Computed values

[LDA] wurtzite-type AlN with scandium substituted on 8.33% of the cation sites, (0001) film, +3% epitaxial strain, one Al44Sc4N48 SQS supercell (remark: the same calculation in r2SCAN+rVV10 missed its lab check): k_t² = 24.7 %